Crystal	System	Theory	Remark	¹⁷O quadrupole coupling constant (C_Q) [MHz]	η (EFG)
amorphous form of InGaZnO4	O atom (bonded to 2 In and 2 Zn; 3.13 Å from the defect) at an O vacancy holding one H (charge -1; as H on metal; the missing O was bonded to 3 In and 1 Zn; nearest metals Zn at 1.7 Å, In at 2.0 Å, In at 2.3 Å, In at 2.3 Å and Zn at 3.0 Å)	r²SCAN	such values missed their lab check; a learned potential made the glass; it may ionize in a larger cell; metals trap two of the electrons, and in HSE06 such forms are almost never as stable as charge +1	-3.03	0.47